First-principles data

Crystal & System & Theory & Remark & Log10 of the prefactor of the reaction from the adsorbed state in s⁻¹ (250 °C) & Log10 of the rate constant of the reaction from the adsorbed state in s⁻¹ (250 °C) \\
\hline
a-HfO2 slab with 6.7 surface OH per nm² & reaction C6H15Si* + H2O → C6H16OSi + H* at a full inhibitor layer of butyl(dimethylamino)dimethylsilane (bound by SiMe2(nBu)(NMe2) + H* → SiC6H15* + C2H7N; 2.5 per nm²), 1.19 nm² supercell, gas pressure 10 Pa & transition-state theory on r²SCAN+rVV10 & this method missed its lab check on layers' densities and losses; one patch of a glass that a learned potential made; the saddle may be that of another motion; with estimated vibrations & 13.1 & 1.3 \\